Sc2TiAuC in P4/mmm, at 4 GPa by HSE06 => volume 16.2 Å³/atom
rhombohedral Mg$_2$Pb$_3$S$_3$Se$_2$ in R$\bar{3}$m, #166 by PBEsol => volume 23.5 Å³/atom
Al5N2P2As in Imm2 by MACE-MPA-0 (machine-learned potential) (remark: doubtful: it relaxed to a cell whose proportions differ from the given one's by over 8%) => volume 16.4 Å³/atom
half-Heusler TaIrGe, ε$_{biax}$ = -1% in the (110) plane by SCAN+rVV10 => volume 17.1 Å³/atom
Ba2Cu in Amm2 by LDA (remark: doubtful: it relaxed to a cell whose proportions differ from the given one's by over 8%) => volume 36.8 Å³/atom
hexagonal BaPtTe in P$\bar{6}$m2, #187 by N12 => volume 28.2 Å³/atom
Na2Li2CaP2 in R-3m by HSE06 => volume 19.5 Å³/atom
tetragonal Pt$_3$Pd in I4/mmm, #139, ε$_{biax}$ = +1.5% in the (001) plane by PBEsol => volume 15.0 Å³/atom